Calculations on a surface Ti atom (bonded to 5 O, and to N of the adsorbate; 0.7 Å below the adsorbate-free surface's top heavy atom) beside intact adsorbed pyridine on bare anatase TiO2(101) (coverage 0.86 per nm²) with r²SCAN ΔSCF on r²SCAN+rVV10 geometries (remark: less sure for a transition metal in a compound) yield a Ti 2p3/2 relative binding energy (substrate line set to zero) of -0.01 eV, an initial-state contribution to the substrate-referenced titanium 2p3/2 binding-energy shift of -0.13 eV and a final-state relaxation term in BE(Ti 2p3/2) − BE(substrate Ti 2p3/2) of 0.12 eV.